First-principles data

Compound; Symmetry; Functional; Remark; Result
BeLi6O4; P42/nmc, tetragonal; r²SCAN; -; formation energy -2.14 eV per atom
WHoBa2O6; I4/mmm, tetragonal; r²SCAN+U; 4f moments left out; magnetic moment 0.00 μB per atom
BeLi5AsS2; P3m1, trigonal; r²SCAN; -; magnetic moment 0.00 μB per atom
NiFeO4H2; P1, triclinic; r²SCAN+rVV10; -; "largest atomic moment 3.77 μB; magnetisation 0.00 T; lead of parallel spins over the best other order -40 meV per magnetic atom"
MnBO3; C2/c; r²SCAN+U; -; "largest atomic moment 3.41 μB; magnetisation 1.02 T; lead of parallel spins over the best other order 8 meV per magnetic atom"
LiRuO3; R3c; r²SCAN linear response, Monte Carlo; -; Néel temperature by linear response 407 K
Ca2PCl; R-3m, rhombohedral; r²SCAN; -; magnetic moment 0.00 μB per atom
UBr2Cl; P21/m, monoclinic; r²SCAN+rVV10; -; volume 28.5 Å³ per atom
Os2NiV; Cmcm, orthorhombic; r²SCAN; -; "shear modulus 162 GPa; Young's modulus 415 GPa"
FeTiO3; R3c; r²SCAN; -; theoretical least direct gap 0.74 eV
SbSeI; P3m1, trigonal; diffusion Monte Carlo on cohesion (with LDA's fixed nodes, against r²SCAN+rVV10); -; correction by diffusion Monte Carlo to the cohesive energy -0.23 eV per atom
NbRbBr6; F-43m, cubic; HSEsol; -; theoretical band gap 2.30 eV